First-principles data

HfTa2C3 (P-3m1); PET-OMat-S (machine-learned potential); elastic constant C44 219.0 GPa